formula	symmetry	case	method	result
ordered BaHf0.5Zr0.5O3	P4/mmm	-	AM05	GH 102.7 GPa; aggregate Young's modulus Y (VRH) 253.5 GPa; C11 320.2 GPa; C12 78.67 GPa; C13 78.97 GPa
Hg3S2Se	P3m1	on the lattice of Cd3S2Se	PET-OMat-S (machine-learned potential)	GH 15.80 GPa; aggregate Young's modulus Y (VRH) 43.14 GPa; C11 80.25 GPa; C12 41.71 GPa; C13 37.50 GPa; C33 87.59 GPa